Calculated properties

The reaction N-H* + MoO2Cl2 → N-MoO2Cl* + HCl on NH/TiN(111) (1 ML, adsorbed at the next-layer N sites) (at a gas pressure of 10 Pa, in a 0.93 nm² simulation cell) was studied in transition-state theory on rev-vdW-DF2//r2SCAN+rVV10 (remark: this method missed its lab check on sticking probabilities; crowded by its periodic images; the adsorbed molecule is an ion), where its log10 of the site-normalised net rate (s⁻¹) at 150 °C, parallel reactions not considered equals -3.3, its log10 of the site-normalised net rate (s⁻¹) at 250 °C, parallel reactions not considered equals -2.9, its log10 of the site-normalised net rate (s⁻¹) at 350 °C, parallel reactions not considered equals -2.5 and its log10 of the site-normalised net rate (s⁻¹) at 450 °C, parallel reactions not considered equals -2.2.
The reaction O-[C5H13O2Si]* + HfI4 → O-HfI3* + [C5H13O2Si]I at a full inhibitor layer of trimethoxy(propyl)silane (bound by Si(nPr)(OMe)3 + H* → SiC5H13O2* + CH4O; 2.8 per nm²) on a-SiO₂ with an OH site density of 4.1 sites/nm² (at a gas pressure of 10 Pa, in a 1.45 nm² simulation cell) was studied in transition-state theory on optB88-vdW//r2SCAN+rVV10 (remark: not checked against measurements; a higher saddle may lie on the way; an unconfirmed saddle; one patch of a glass that a learned potential made; the separated products may be too high; the slab has a lower form; with estimated vibrations), where its log10 of the site-normalised net rate (s⁻¹) at 150 °C, parallel reactions not considered equals -30.3, its log10 of the site-normalised net rate (s⁻¹) at 250 °C, parallel reactions not considered equals -24.7 and its log10 of the site-normalised net rate (s⁻¹) at 350 °C, parallel reactions not considered equals -20.9.
Within transition-state theory on rev-vdW-DF2//r2SCAN+rVV10, the reaction Hf(NMe2)4 → C8H23HfN4* + H* (by C-H scission; Hf(NMe2)4 = tetrakis(dimethylamido)hafnium) at a full inhibitor layer of methanesulfonic acid (bound by MeSO3H → CH3SO3* + ½ H2; 6.1 per nm²) on bare tungsten(110) (at a gas pressure of 10 Pa, in a 1.48 nm² simulation cell) (remark: not checked against measurements; a product has no bond to the surface, and might desorb; an inhibitor lifts off the surface, over an unknown barrier; an unconfirmed saddle; assumes that the H is carried off; includes a rearrangement of the surface; the inhibitors move aside, over an unknown barrier; with estimated vibrations) is found to have a log10 of the site-normalised net rate (s⁻¹) at 150 °C, parallel reactions not considered of -12.6, a log10 of the site-normalised net rate (s⁻¹) at 250 °C, parallel reactions not considered of -11.5 and a log10 of the site-normalised net rate (s⁻¹) at 350 °C, parallel reactions not considered of -10.7.
The reaction Mo(CO)6 → Mo(CO)5* + CO at a full inhibitor layer of butylphosphonic acid (bound by BuPO3H2 + OH* → PC4H10O3* + H2O; 5.4 per nm²), less one molecule per cell, on a-Al₂O₃ with an OH site density of 7.2 sites/nm² (at a gas pressure of 10 Pa, in a 1.11 nm² simulation cell) was studied in transition-state theory on r2SCAN+rVV10 (remark: not checked against measurements; from a constrained structure, not a true saddle; one patch of a glass that a learned potential made; the final products' energy is unknown; the reference layer relaxed to a lower form; the slab has a lower form; with estimated vibrations), where its log10 of the site-normalised net rate (s⁻¹) at 150 °C, parallel reactions not considered equals -51.2, its log10 of the site-normalised net rate (s⁻¹) at 250 °C, parallel reactions not considered equals -41.5 and its log10 of the site-normalised net rate (s⁻¹) at 350 °C, parallel reactions not considered equals -34.8.